Q: What does r2SCAN give for a nearest-neighbor Mg_{In}–Sn_{In} pair in zincblende indium phosphide (charge 0, atom: Sn with 4 P at 2.50 to 2.53 Å, part of the defect)?
A: The Sn Bader charge q (ground state) is 1.01 e.

Task: estimate the r2SCAN result for Sn diffusion by exchange with a vacancy in Ru2Al3 intermetallic (I4/mmm) (initial configuration Sn on Ru site plus V(Ru), ground-state pair has Sn shifted to the Al site).
Answer: tin Bader net charge in the minimum-energy state -0.85 e, magnetic moment of Sn in the lowest-energy state 0 μ_B, defect-induced volume change upon relaxation, lowest-energy state 9.7 Å^3, shortest Sn-Ru distance in the lowest-energy state 2.60 Å and shortest Sn-Al distance in the lowest-energy state 2.70 Å

Q: What does r²SCAN on r²SCAN+rVV10 geometries give for a Sn atom (in C2H7OSn; bonded to O and 2 C, and to O of the surface) of the adsorbed product of the step O-SnMe3* + H2O → O-SnMe2(OH)* + CH4 (earlier: SnMe4 binds at O-H and loses Me as CH4) on hydroxylated (0001) surface of wurtzite ZnO with 5.6 bridging OH groups per nm² (adsorbate coverage of 0.92 per nm²) (remark: the slab has an unscreened polarization field; the product may have lower forms)?
A: The ground-state q_Bader(Sn) is 1.92 e, the net Bader charge of the core-ionized tin atom, core-hole charge included is 2.12 e and the core-hole-induced increase in the adsorbate's Bader electron count (overestimates CT) is 0.30.

Q: What does r2SCAN give for the point defect Sn_{Si} in iridium monosilicide (Pnma)?
A: The Bader charge on Sn is 0.93 e, the μ(Sn) is 0 μ_B, the relaxation volume ΔV_rel is 8.7 Å^3, the shortest tin-iridium distance is 2.60 Å and the shortest tin-silicon distance is 2.81 Å.

Task: estimate the r2SCAN result for the point defect Sn_{N} in hafnium nitride (Fm-3m).
Answer: Bader charge on Sn -1.51 e, μ(Sn) 0 μ_B, relaxation volume ΔV_rel 23.3 Å^3, shortest tin-hafnium distance 2.52 Å and shortest tin-nitrogen distance 3.26 Å

Q: What does r2SCAN give for the point defect Sn_{Ni} in dinickel silicide (Pnma) (most stable of the symmetry-inequivalent sites)?
A: The Bader charge on Sn is 0.60 e, the μ(Sn) is 0 μ_B, the relaxation volume ΔV_rel is 13.2 Å^3, the shortest tin-nickel distance is 2.53 Å and the shortest tin-silicon distance is 2.61 Å.